Simulation summary

| crystal | symmetry | functional | remark | share of the equilibrium shape on its main form of face [%] |
|---|---|---|---|---|
| Ti2Ta4Nb5 | P-1, no. 2 | r²SCAN+rVV10 | 65% if the elements aren't told apart | 12 |
| Sc5GaS4 | I4/m, no. 87 | r²SCAN | 95% if the elements aren't told apart | 60 |
| HgZnSn2Sb4 | I-4, no. 82 | r²SCAN+rVV10 | 29% if the elements aren't told apart | 23 |
| Mn3Co4Si | R-3m, no. 166 | r²SCAN | 38% if the elements aren't told apart | 32 |
| Zr3TaSi2 | Fmm2, no. 42 | r²SCAN | 59% if the elements aren't told apart | 29.6 |
| Sc4TiN5 | I4/mmm | r²SCAN | 100% if the elements aren't told apart | 67 |
| ZrMnNi | Amm2 | r²SCAN | 34% if the elements aren't told apart | 21 |
| Cu3GeS4 | I-42m, no. 121 | r²SCAN+rVV10 | 40% if the elements aren't told apart | 26 |
| TiTa8 | I4/mmm, no. 139 | r²SCAN+rVV10 | 56% if the elements aren't told apart | 33 |
| Ti2VMo2 | R-3m, no. 166 | r²SCAN | 38% if the elements aren't told apart | 22 |
| MgTi4N5 | Immm, no. 71 | r²SCAN | 100% if the elements aren't told apart | 67.2 |
| V2Pt3 | Immm | r²SCAN | 66% if the elements aren't told apart | 35 |